formula, system, method, remark, result
anatase TiO2 with 4 Mg for Ti and 8 Sb for Ti in 12 formula units, "lowest arrangement found, stress-free, space group Cm", r2SCAN+rVV10, not checked against measurements, O contribution to the valence band maximum 0.97; O-projected weight of the conduction band edge 0.50; Sb-projected weight of the conduction band edge 0.47
B1-MgO/B1-BeO (111) superlattice, "1 and 1 cation planes in turn, stress-free, space group R3", r2SCAN+rVV10, "not checked against measurements; the rock-salt cell is probably only metastable; the structure is a saddle, not a minimum", O contribution to the valence band maximum 0.97; O-projected weight of the conduction band edge 0.48; Be-projected weight of the conduction band edge 0.32; Mg-projected weight of the conduction band edge 0.20
"TiO2/SiO2 superlattice (anatase structure, (001) orientation)", "fully relaxed I-4m2 cell, repeat of 5 + 1 cation layers", r2SCAN+rVV10, not checked against measurements; functionals give different space groups, O contribution to the valence band maximum 0.91; Ti contribution to the valence band maximum 0.09; Ti-projected weight of the conduction band edge 0.98
Ruddlesden-Popper Sr5Ti4O13 supercell (2 f.u.) containing 1 La and 1 Na on the Sr sublattice, "space group P1, fully optimized lattice, most stable atomic arrangement found", r2SCAN+rVV10, not checked against measurements, O contribution to the valence band maximum 0.98; Ti-projected weight of the conduction band edge 0.95
Sr-site-substituted SrZrO3 in the perovskite structure (1 Cd per 8 f.u.), "stress-free, space group Pm", r2SCAN+rVV10, not checked against measurements, O contribution to the valence band maximum 0.96; Zr-projected weight of the conduction band edge 0.84; Sr-projected weight of the conduction band edge 0.09; O-projected weight of the conduction band edge 0.07